At the r2SCAN level, hexagonal In2PAs (space group P-6m2) shows a crystallographic density Dx of 6.277 g/cc and an average nearest-neighbor distance of 2.796 Å.
According to HSE06, monoclinic Al2Ga4SbPAs4 (space group Cm) has a crystallographic density Dx of 4.633 g/cc, an average nearest-neighbor distance of 2.440 Å, a unit cell dimension a of 7.010 Å, a unit-cell parameter b of 12.14 Å, a lattice parameter c of 7.008 Å and a lattice angle β of the conventional cell of 109.4 deg.
According to PBEsol, TaPtCoZn (space group F-43m) (remark: not the ground state) has a crystallographic density Dx of 14.68 g/cc, an average nearest-neighbor distance of 2.639 Å, a unit cell dimension a of 6.095 Å and a ⟨dNN⟩ (Pt site, 8-fold coordination) of 2.639 Å.
According to r2SCAN, monoclinic Ir3Ni3Cu (space group Cm) has a crystallographic density Dx of 15.63 g/cc, an average nearest-neighbor distance of 2.546 Å, a unit cell dimension a of 8.432 Å, a unit-cell parameter b of 2.651 Å, a lattice parameter c of 7.787 Å and a lattice angle β of the conventional cell of 94.64 deg.
At the r2SCAN level, tetragonal Pd4Zn5 (space group I4/mmm) shows a crystallographic density Dx of 9.708 g/cc, an average nearest-neighbor distance of 2.681 Å, a unit cell dimension a of 8.298 Å, a lattice parameter c of 3.739 Å and a ⟨dNN⟩ (Pd site, 12-fold coordination) of 2.717 Å.
According to r²SCAN+rVV10, trigonal Zr2SnS2Se4 (space group P3m1) has a crystallographic density Dx of 5.061 g/cc, an average nearest-neighbor distance of 2.644 Å, a unit cell dimension a of 3.757 Å, a lattice parameter c of 18.29 Å and a ⟨dNN⟩ (Sn site, 6-fold coordination) of 2.648 Å.
At the PBEsol level, tetragonal Mn2SiSe4 (space group I-42m) shows a crystallographic density Dx of 4.524 g/cc, an average nearest-neighbor distance of 2.340 Å, a unit cell dimension a of 5.624 Å, a lattice parameter c of 10.53 Å and a ⟨dNN⟩ (Si site, 4-fold coordination) of 2.294 Å. Experimentally, Mn2SiSe4 (orthorhombic, Pnma) has a density of 4.66 g/cm³ (X-ray density).
According to PBEsol, orthorhombic RuFeNi4 (space group Pmmm) has a crystallographic density Dx of 9.815 g/cc, an average nearest-neighbor distance of 2.466 Å, a unit cell dimension a of 2.514 Å, a unit-cell parameter b of 3.523 Å, a lattice parameter c of 7.481 Å and a ⟨dNN⟩ (Ni site, 12-fold coordination) of 2.500 Å.
According to HSE06, trigonal LaNiO6Cl (space group P312) (remark: not the ground state) has a crystallographic density Dx of 5.157 g/cc, an average nearest-neighbor distance of 1.782 Å, a unit cell dimension a of 4.953 Å, a lattice parameter c of 4.987 Å and a ⟨dNN⟩ (Cl site, 6-fold coordination) of 1.658 Å.
At the r2SCAN level, orthorhombic BaNi3O4 (space group Cmmm) (remark: not the ground state) shows a crystallographic density Dx of 5.361 g/cc, an average nearest-neighbor distance of 1.977 Å, a unit cell dimension a of 5.370 Å, a unit-cell parameter b of 10.83 Å, a lattice parameter c of 4.021 Å and a ⟨dNN⟩ (Ni site, 4-fold coordination) of 1.878 Å.
According to r2SCAN, cubic LuB12 (space group Fm-3m) has a crystallographic density Dx of 4.909 g/cc, an average nearest-neighbor distance of 1.784 Å, a unit cell dimension a of 7.442 Å and a ⟨dNN⟩ (Lu site, 24-fold coordination) of 2.766 Å. In experiments on it, the density is 4.868 g/cm³ (UB12 type) and a = 7.464 Å (UB12 type).
At the r2SCAN level, La2Zn3Si (space group Fmmm) shows a crystallographic density Dx of 6.112 g/cc, an average nearest-neighbor distance of 2.747 Å, a unit cell dimension a of 8.132 Å, a unit-cell parameter b of 8.822 Å, a lattice parameter c of 15.21 Å and a ⟨dNN⟩ (La site, 14-fold coordination) of 3.370 Å.
According to PBEsol, tetragonal Mo2CrNiN (space group P4/mmm) has a crystallographic density Dx of 8.748 g/cc, an average nearest-neighbor distance of 2.095 Å, a unit cell dimension a of 4.021 Å, a lattice parameter c of 3.718 Å and a ⟨dNN⟩ (Ni site, 12-fold coordination) of 2.773 Å.
At the r2SCAN level, alpha-MnO2 (remark: not the ground state) shows a crystallographic density Dx of 4.276 g/cc, an average nearest-neighbor distance of 1.888 Å, a unit cell dimension a of 9.725 Å, a lattice parameter c of 2.856 Å and a ⟨dNN⟩ (Mn site, 6-fold coordination) of 1.893 Å. Experimentally, it has a density of 4.23 g/cm³ (cryptomelane, α) and a = 9.788, c = 2.865 Å (α).
At the HSE06+D3 level, cubic He (space group Im-3m) (remark: doubtful: two programs disagree under rVV10) shows a crystallographic density Dx of 0.516 g/cc, an average nearest-neighbor distance of 2.558 Å, a unit cell dimension a of 2.954 Å and a ⟨dNN⟩ (He site, 8-fold coordination) of 2.558 Å.
At the PBEsol level, monoclinic Pd2Cu3In2 (space group C2/m) shows a crystallographic density Dx of 10.13 g/cc, an average nearest-neighbor distance of 2.686 Å, a unit cell dimension a of 8.504 Å, a unit-cell parameter b of 3.904 Å, a lattice parameter c of 6.339 Å and a lattice angle β of the conventional cell of 99.38 deg.